Computed values

We ran PBE on Ta substituting for Nb in NbW4 (space group R-3m) (14.3% Ta) and found that its density of states within about 0.4 eV of the Fermi level is 0.424 states/eV per atom.
When a neutral Ru antisite on the Nb site (Ru_Nb) in NbRu2Al (space group P4/mmm, no. 123) (32-atom host supercell) is calculated with WC, the density of states within about 0.4 eV of the Fermi level is 0.401 states/eV per atom.
We ran PBE+D3(BJ) on a Te-for-Se substitution (Te_Se) (site 1 of 3) in ordered PtS0.5Se1.5 (space group P3m1, no. 156) (1-in-12 replacement) and found that its density of states within about 0.4 eV of the Fermi level is 0.251 states/eV per atom.
When a neutral vacant Si site (Va_Si) (next to 2 Si, 4 Ti and 2 Zr) in ordered Zr0.25Ti0.75Si2 (space group Amm2, no. 38) (36-atom host supercell) is calculated with r2SCAN, the density of states within about 0.4 eV of the Fermi level is 0.284 states/eV per atom.